{"compound": "Sn3Ge3S2Te4", "space_group": "#8", "system": "antimony-on-tellurium substitution (SbTe) (next to 5 Ge and 1 Sn), 6.25% Sb-doped", "method": "DFT-PBEsol", "unit-cell parameter a [Å]": 21.80, "lattice parameter b [Å]": 4.261, "c [Å]": 7.251, "mean dopant-site bond length (CN = 6) [Å]": 2.923, "ΔV/V (per-atom volumes) [%]": 0.423}